First-principles data

| crystal | symmetry | method | remark | formation energy referenced to the I-4 phases of AgAlGeSe4 and AgAlGeS4 [meV/atom] |
|---|---|---|---|---|
| AgAlGeSe2S2 | C2 | r²SCAN+D3(BJ) | doubtful: it includes the strain energy of another functional's geometry | 3.082 |